First-principles data

According to r2SCAN+rVV10, the reaction O-H* + O-Zr(C5H5)(NMe2)2* → (O)2Zr(C5H5)(NMe2)* + HNMe2 (later ligand exchange; following O-H* + ZrCp(NMe2)3 → O-Zr(C5H5)(NMe2)2* + HNMe2; the grafted Zr is bonded to two O of the surface) on hydroxylated monoclinic HfO2(-111), with 2.3 terminal OH and 2.3 bridging OH per nm² (1.31 nm² cell) has a Bader net atomic charge on the reacting Hf atom, transition state of 2.67 e, a Bader net atomic charge on the reacting O atom, transition state of -1.30 e, a Bader net atomic charge on the reacting H atom, transition state of 0.57 e, a Bader net atomic charge on the reacting Zr atom, transition state of 2.40 e and a Bader net atomic charge on the reacting N atom, transition state of -1.20 e.